ordered Hf0.2Ti0.8N [#87] (-2.4% uniaxial deformation along [100], cell otherwise fixed) was studied in PBE, where its average DOS within approximately ±0.2 eV of the Fermi level equals 0.412 states/eV per atom, its strain energy equals 10.59 meV/atom and its applied uniaxial stress (σ > 0 for tension) equals -14.53 GPa.
Within r2SCAN, VC [#187] is found to have an average DOS within approximately ±0.2 eV of the Fermi level of 0.355 states/eV per atom, an average v_F of 3.703 10⁵ m/s, a spin polarisation in the vicinity of the Fermi level of 8.69 % and a maximum local spin moment of 0.784 Bohr magnetons.